{"compound": "m-hafnium dioxide", "system": "La-Sc pair (La_Hf–Sc_Hf), charge -1, spin 1/2, about C1 symmetry, nucleus: La with 7 O at 2.23 to 2.47 Å, part of the defect, 2.35 Å from the atom with the most spin", "method": "DFT-HSE06", "remark": "this charge is never the stable one; the isotropic part lacks core polarization", "principal ¹³⁹La hyperfine value (smallest in size) [MHz]": 107, "principal ¹³⁹La hyperfine value (middle in size) [MHz]": 108, "principal ¹³⁹La hyperfine value (largest in size) [MHz]": 222}
{"compound": "hexagonal lanthanum(III) oxide", "system": "Cu-for-La substitution (Cu_La), charge +2, spin 1, about C1 symmetry, nucleus: La with 7 O at 2.33 to 2.77 Å, 2.75 Å from the atom with the most spin", "method": "DFT-HSE06", "remark": "a lower, rearranged state exists; the isotropic part lacks core polarization", "principal ¹³⁹La hyperfine value (smallest in size) [MHz]": -9.49, "principal ¹³⁹La hyperfine value (middle in size) [MHz]": -11.6, "principal ¹³⁹La hyperfine value (largest in size) [MHz]": -12.5}